Simulation summary

Pd7In (I4/mmm), at 5 GPa by LDA (VWN) -> theoretical energy band gap 0.00 eV
YHf2N3 (I4/mmm) by PET-OMAD-S (machine-learned potential) (remark: without LO-TO splitting) -> highest Γ-point phonon frequency 551 1/cm
TiCu5 (F-43m), +1.5% strain applied along the [110] axis by BEEF-vdW -> cell volume per atom 13.3 Å3/atom
Ti3Sn (Pm-3m), [110], [001] shear strain component = +1.12% by hybrid DFT (HSE06) (remark: doubtful) -> mean Fermi speed 2.222 10⁵ m/s
CsKOsO4 (I-4) by DFT (r2SCAN) -> K_0 16 GPa
AuS2Cl (C2221), uniaxially strained by +1% along [100], zero transverse strain by DFT (r2SCAN) -> harmonic mean of the directional hole effective masses 1.460 m_0
Li2SrSe2 (P-3m1) by MACE-MPA-0+D3(BJ) (machine-learned potential) -> lowest optical phonon frequency at Γ (imaginary shown as negative) 98.81 1/cm
carbon disulphide (P63/mmc), P = 1.5 GPa by r2SCAN+D3(BJ) -> cell volume per atom 13.3 Å3/atom